Calculated properties

According to r2SCAN, the (010) surface of K2AgF4 (space group P21/c) (ending in F over K) has a surface energy of 0.42 J/m². At the r2SCAN level, the (110) surface of ZrRh3B (space group Pm-3m) (ending in half a plane of Rh over ZrRhB) shows a surface energy of 2.30 J/m². At the r2SCAN+rVV10 level, a (001)-oriented C8H12MgN2O8 surface (space group P21/c, monoclinic) (top layer half a plane of O, then H, 2 H, O, C, CHO, CH2N, MgC2O2, CH2N, CHO, C, O, 2 H, H, 2 O and H) shows a surface energy of 0.32 J/m². According to r2SCAN, a (10-12)-oriented titanium carbosilicide MAX phase surface (top layer half a plane of Si2C2, then Ti) has a surface energy of 2.59 J/m². At the r2SCAN level, the (010) surface of Y5Pd2In4 (space group Pbam) (ending in half a plane of Y over In and Y) shows a surface energy of 1.21 J/m². At the r2SCAN level, the (10-10) surface of DyAgPb (space group P63mc) (ending in AgPb over 2 Dy) shows a surface energy of 1.21 J/m². At the r2SCAN level, a (101)-oriented YSbF8 surface (space group P21/m, monoclinic) (top layer 2 F, then 2 F and F) shows a surface energy of 0.20 J/m². At the r2SCAN+U level, a (010)-oriented Zn2MnTa2O8 surface (space group C2/c, monoclinic) (top layer 2 O, then Zn2MnO2 (out of Zn2MnTa2O2), 2 Ta (out of Zn2MnTa2O2) and 4 O) shows a surface energy of 1.27 J/m².